First-principles data

crystal & symmetry & system & theory & electron work function [eV] \\
\hline
Ga₂ZnY(0 0 1) surface & Cmcm, #63 & - & DFT-r2SCAN & 4.3 \\
BiNiZr(1 1 0) surface & F4̄3m, #216 & without spin polarization & DFT-r2SCAN & 4.1 \\